compound & symmetry & method & remark & result \\
\hline
GaCuLu & P6₃/mmc & DFT (r2SCAN) & - & mass density 9.545 g/cm³; average nearest-neighbor distance 2.642 Å; length of lattice vector a 4.272 Å; c 6.785 Å; average Ga-site bond length (10 nearest neighbors) 2.875 Å \\
TlLiS₂ & P4̄m2 & DFT-PBEsol & without LO-TO splitting & highest optical phonon frequency at Γ 393 cm-1 \\